Relaxed structures from a DFT study of Bi on Si's site next to interstitial C in Si (Fd-3m)

They can include metastable forms and reference structures, such as a clean host or a free molecule. Learned potentials proposed many of the starting structures, and made any amorphous part.

A periodic cell (BiCSi215, charge -1), relaxed in HSE06:
217
Lattice="16.3327 0 0 0 0 16.3327 0 -16.3327 0" pbc="T T T"
Si 8.793 -7.504 0.637
Si 14.237 -7.52 0.64
Si 0.676 -15.664 0.684
Si 6.119 -15.66 0.686
Si 11.569 -15.648 0.67
Si 3.39 -12.929 0.686
Si 8.833 -12.945 0.673
Si 14.286 -12.939 0.662
Si 0.663 -10.177 0.702
Si 6.115 -10.219 0.671
Si 11.539 -10.243 0.651
Si 3.414 -7.481 0.661
Si 0.676 -4.773 0.676
Si 6.122 -4.763 0.673
Si 11.563 -4.803 0.715
Si 3.392 -2.047 0.685
Si 8.863 -2.048 0.693
Si 14.283 -2.032 0.666
Si 4.738 -14.31 2.041
Si 10.205 -14.292 2.035
Si 15.648 -14.296 2.029
Si 2.033 -11.556 2.041
Si 7.421 -11.634 2.032
Si 12.923 -11.583 2.018
Si 10.005 -9.013 1.95
Si 4.768 -8.845 2.025
Si 12.696 -6.413 2.02
Si 2.066 -6.119 2.025
Si 7.477 -6.128 2.03
Si 4.765 -3.401 2.04
Si 15.675 -3.358 2.006
Si 7.492 -0.682 2.042
Si 12.932 -0.667 2.033
Si 15.625 -8.796 2.054
Si 10.223 -3.408 2.06
Si 2.04 -0.684 2.057
Si 11.293 -7.707 3.297
Si 3.394 -15.658 3.41
Si 8.848 -15.647 3.403
Si 14.294 -15.648 3.404
Si 6.083 -12.966 3.406
Si 0.676 -12.938 3.386
Si 11.568 -12.932 3.397
Si 8.75 -10.305 3.407
Si 3.414 -10.199 3.39
Si 14.279 -10.215 3.37
Si 6.121 -7.487 3.397
Si 0.699 -7.437 3.401
Si 3.41 -4.76 3.407
Si 8.839 -4.77 3.394
Si 0.688 -2.038 3.419
Si 6.126 -2.039 3.401
Si 11.586 -2.02 3.405
C 13.537 -5.971 3.528
Si 14.566 -4.499 3.685
Si 12.822 -8.894 4.642
Si 15.648 -11.577 4.735
Si 2.061 -8.83 4.74
Si 10.214 -6.142 4.716
Si 2.043 -14.281 4.764
Si 7.486 -14.287 4.762
Si 12.931 -14.287 4.765
Si 4.761 -11.564 4.762
Si 10.207 -11.576 4.764
Si 7.478 -8.85 4.759
Si 4.77 -6.123 4.767
Si 2.079 -3.384 4.787
Si 7.487 -3.401 4.758
Si 12.979 -3.248 4.848
Si 4.78 -0.667 4.765
Si 10.212 -0.672 4.762
Si 15.661 -0.662 4.775
Si 15.934 -5.961 4.863
Si 13.803 -6.835 5.123
Si 0.689 -15.638 6.131
Si 6.132 -15.64 6.128
Si 11.574 -15.647 6.133
Si 3.409 -12.928 6.126
Si 8.849 -12.932 6.126
Si 14.292 -12.922 6.125
Si 0.745 -10.261 6.055
Si 6.125 -10.207 6.127
Si 11.568 -10.206 6.133
Si 3.415 -7.481 6.138
Si 8.847 -7.471 6.107
Si 6.131 -4.759 6.127
Si 11.545 -4.693 6.072
Si 3.431 -2.019 6.134
Si 8.831 -2.019 6.116
Si 14.313 -1.942 6.218
Si 0.857 -4.702 6.304
Bi 15.404 -8.593 7.257
Si 12.943 -6.099 7.306
Si 4.769 -14.287 7.484
Si 10.199 -14.3 7.489
Si 15.652 -14.282 7.491
Si 2.053 -11.574 7.487
Si 7.49 -11.566 7.483
Si 12.91 -11.59 7.496
Si 4.772 -8.846 7.491
Si 10.202 -8.835 7.472
Si 7.489 -6.125 7.485
Si 4.789 -3.386 7.496
Si 10.187 -3.377 7.457
Si 15.68 -3.365 7.521
Si 2.05 -0.671 7.492
Si 7.483 -0.667 7.486
Si 2.168 -6.108 7.597
Si 12.933 -0.623 7.55
Si 0.684 -12.926 8.848
Si 6.129 -12.928 8.845
Si 3.406 -10.205 8.847
Si 8.851 -10.201 8.84
Si 11.616 -7.457 8.753
Si 8.859 -4.758 8.833
Si 14.285 -4.789 8.771
Si 11.567 -2.046 8.839
Si 8.848 -15.659 8.851
Si 3.411 -15.646 8.851
Si 14.298 -15.614 8.889
Si 11.554 -12.946 8.853
Si 14.236 -10.284 8.925
Si 6.132 -7.481 8.852
Si 0.764 -7.424 8.933
Si 3.487 -4.733 8.92
Si 0.698 -2.017 8.88
Si 6.144 -2.032 8.854
Si 2.045 -14.288 10.21
Si 7.486 -14.293 10.206
Si 12.926 -14.278 10.234
Si 4.765 -11.569 10.206
Si 10.204 -11.566 10.205
Si 15.66 -11.59 10.235
Si 2.059 -8.859 10.236
Si 7.491 -8.847 10.205
Si 12.905 -8.834 10.195
Si 10.243 -6.132 10.161
Si 15.648 -6.094 10.207
Si 2.057 -3.391 10.233
Si 7.501 -3.407 10.208
Si 12.943 -3.426 10.171
Si 4.77 -0.679 10.211
Si 10.211 -0.693 10.208
Si 15.659 -0.663 10.231
Si 4.808 -6.126 10.254
Si 8.867 -7.479 11.541
Si 11.578 -4.769 11.548
Si 6.128 -15.652 11.573
Si 11.568 -15.667 11.571
Si 0.687 -15.639 11.587
Si 3.404 -12.928 11.572
Si 8.844 -12.932 11.564
Si 14.291 -12.935 11.589
Si 0.678 -10.209 11.584
Si 6.123 -10.206 11.565
Si 11.554 -10.193 11.565
Si 3.408 -7.483 11.582
Si 14.291 -7.485 11.552
Si 6.157 -4.759 11.593
Si 0.672 -4.745 11.58
Si 14.287 -2.053 11.553
Si 3.415 -2.032 11.586
Si 8.853 -2.048 11.575
Si 4.762 -14.294 12.932
Si 10.2 -14.306 12.919
Si 15.651 -14.289 12.948
Si 2.039 -11.574 12.938
Si 7.479 -11.575 12.923
Si 12.921 -11.569 12.914
Si 4.756 -8.852 12.928
Si 10.193 -8.845 12.925
Si 15.641 -8.844 12.931
Si 2.029 -6.124 12.93
Si 7.513 -6.13 12.927
Si 12.929 -6.129 12.922
Si 4.775 -3.403 12.937
Si 10.217 -3.417 12.926
Si 15.644 -3.393 12.938
Si 2.046 -0.675 12.942
Si 7.485 -0.689 12.931
Si 12.928 -0.702 12.928
Si 3.405 -15.65 14.302
Si 8.845 -15.663 14.29
Si 14.288 -15.663 14.282
Si 0.677 -12.926 14.308
Si 6.12 -12.933 14.291
Si 11.561 -12.942 14.266
Si 3.394 -10.208 14.295
Si 8.835 -10.212 14.28
Si 14.28 -10.227 14.274
Si 0.666 -7.481 14.297
Si 6.119 -7.486 14.263
Si 11.561 -7.492 14.281
Si 3.399 -4.762 14.284
Si 8.859 -4.776 14.295
Si 14.284 -4.766 14.291
Si 11.573 -2.064 14.301
Si 0.677 -2.038 14.294
Si 6.131 -2.046 14.303
Si 7.477 -14.306 15.648
Si 12.926 -14.295 15.631
Si 4.751 -11.576 15.65
Si 10.192 -11.597 15.625
Si 7.45 -8.858 15.618
Si 12.908 -8.886 15.616
Si 4.77 -6.122 15.632
Si 2.034 -3.41 15.649
Si 15.646 -0.679 15.646
Si 2.036 -14.295 15.661
Si 15.65 -11.555 15.661
Si 2.033 -8.843 15.653
Si 10.208 -6.137 15.657
Si 15.626 -6.132 15.659
Si 7.501 -3.407 15.657
Si 12.92 -3.433 15.676
Si 4.76 -0.689 15.659
Si 10.211 -0.689 15.651
